Calculated properties

* scandium indium nitride (Sc6InN7) (R-3), neutral scandium monovacancy, 28 atoms per supercell, pure elements as reference: HSE06 hybrid DFT (remark: doubtful: it includes the strain energy of another functional's geometry) defect formation enthalpy ΔH_f 10.99 eV
* yttrium indium selenide (YInSe2) (R3m), neutral oxygen interstitial, 28 atoms per supercell, pure elements as reference: HSE06 hybrid DFT (remark: doubtful: it includes the strain energy of another functional's geometry) defect formation enthalpy ΔH_f -2.26 eV
* ordered Hf0.75Zr0.25S0.5Se1.5 (P3m1), neutral selenium on the sulfur site (site 2 of 2), 36 atoms per supercell, pure elements as reference: HSE06+D3(BJ) (remark: doubtful: it includes the strain energy of another functional's geometry) defect formation enthalpy ΔH_f 0.41 eV
* Sr4PdZn3 intermetallic (Pmm2), neutral zinc monovacancy (site 3 of 3), 32 atoms per supercell, pure elements as reference: DFT (PBEsol) defect formation enthalpy ΔH_f 0.70 eV
* In5Ga2As7 (P1), neutral Ga-on-In antisite (site 5 of 5), 28-atom cell, from the pure elements: vdW-DF-cx (remark: doubtful: it includes the strain energy of another functional's geometry) defect formation enthalpy ΔH_f -0.24 eV
* IrZnGa4 (I4/mcm), neutral Ga-on-Ir antisite, 24-atom cell, from the pure elements: r2SCAN meta-GGA defect formation enthalpy ΔH_f 1.79 eV
* In8Te3Se4S (P3m1), neutral Se vacancy (site 4 of 4), 48-atom cell, from the pure elements: MACE-MPA-0 (machine-learned potential) (remark: doubtful: it includes the strain energy of another functional's geometry) defect formation enthalpy ΔH_f 2.05 eV
* Ga5As4Sb (I-4), neutral As interstitial, 40-atom cell, from the pure elements: HSE06 hybrid DFT (remark: doubtful: it includes the strain energy of another functional's geometry) defect formation enthalpy ΔH_f 3.50 eV
* Nb13W3 intermetallic (Amm2), neutral niobium monovacancy (site 2 of 7), supercell of 32 atoms, under niobium-rich conditions: r²SCAN+SOC (remark: doubtful: it includes the strain energy of another functional's geometry) defect formation enthalpy ΔH_f 3.04 eV
* HgZnC4N4Se4 (P1), neutral Se interstitial, 28-atom cell, from the pure elements: HSE06 hybrid DFT defect formation enthalpy ΔH_f 0.89 eV
* strontium platinum aluminum silicide (Sr2Pt4AlSi3) (P-4m2), neutral platinum monovacancy (site 3 of 3), 30 atoms per supercell, pure elements as reference: r²SCAN+SOC (remark: doubtful: it includes the strain energy of another functional's geometry) defect formation enthalpy ΔH_f 2.85 eV
* Ag2Cu intermetallic (P-3m1), neutral silver on the copper site (12-fold site), supercell of 36 atoms, under copper-rich conditions: HSE06 hybrid DFT (remark: doubtful: it includes the strain energy of another functional's geometry) defect formation enthalpy ΔH_f -0.10 eV
* In4Ga3Sb7 (Imm2), neutral Ga vacancy (site 2 of 3), 28-atom cell, from the pure elements: DFT-LDA (remark: doubtful: it includes the strain energy of another functional's geometry) defect formation enthalpy ΔH_f 2.40 eV
* ordered Sn0.5Ge0.5Si2N4 (I-4), neutral silicon self-interstitial, 56 atoms per supercell, pure elements as reference: DFT (PBEsol) (remark: doubtful: the cell isn't fully relaxed) defect formation enthalpy ΔH_f 4.91 eV
* Ca6Al2O (C2/m), neutral Al vacancy, 36-atom cell, from the pure elements: BEEF-vdW (remark: doubtful: it includes the strain energy of another functional's geometry) defect formation enthalpy ΔH_f 1.11 eV
* zirconium tungsten nitride (Zr3WN6) (Cmc2_1), neutral nitrogen monovacancy (site 3 of 4), 40 atoms per supercell, pure elements as reference: optB88-vdW (remark: doubtful: it includes the strain energy of another functional's geometry) defect formation enthalpy ΔH_f 2.77 eV
* YPtAuIn intermetallic (F-43m), neutral yttrium on the platinum site, 32 atoms per supercell, pure elements as reference: WC (remark: doubtful: it includes the strain energy of another functional's geometry) defect formation enthalpy ΔH_f 1.50 eV
* Ba3MgTaNbO9 (P3m1), neutral barium monovacancy (site 2 of 3), 30 atoms per supercell, pure elements as reference: PET-OMat-S (machine-learned potential) defect formation enthalpy ΔH_f 8.19 eV
* Mg3Y3Cu2Ga intermetallic (P31m), neutral gallium on the magnesium site, 27 atoms per supercell, pure elements as reference: PET-OMAD-S (machine-learned potential) defect formation enthalpy ΔH_f -0.84 eV
* ordered Hf0.5Ti0.5SSe (Pm), neutral sulfur monovacancy (next to 1 Hf and 2 Ti), 24 atoms per supercell, pure elements as reference: optB88-vdW (remark: doubtful: it includes the strain energy of another functional's geometry) defect formation enthalpy ΔH_f 2.64 eV
* Cd4ZnSeTe4 (Cm), neutral Cd vacancy (site 2 of 4), 30-atom cell, from the pure elements: r²SCAN+rVV10 defect formation enthalpy ΔH_f 2.92 eV
* Ti3In intermetallic (Fm-3m), neutral indium on the titanium site (next to 4 In and 4 Ti), supercell of 32 atoms, under titanium-rich conditions: r²SCAN+rVV10 (remark: doubtful: it includes the strain energy of another functional's geometry) defect formation enthalpy ΔH_f 0.96 eV
* HfSn2GeO8 (Cm), neutral Hf interstitial, 36-atom cell, from the pure elements: MACE-MPA-0 (machine-learned potential) defect formation enthalpy ΔH_f -6.56 eV
* calcium aluminum fluoride (CaAlF6) (Fm-3m), neutral aluminum monovacancy, 32 atoms per supercell, pure elements as reference: DFT-LDA (remark: doubtful: it includes the strain energy of another functional's geometry) defect formation enthalpy ΔH_f 19.37 eV